First-principles data

According to r²SCAN+rVV10, BCoW in P-62m has a centre of the filled Co d states of -2.92 eV.
At the r²SCAN level, CoGeP in F-43m shows a centre of the filled Co d states of -2.42 eV.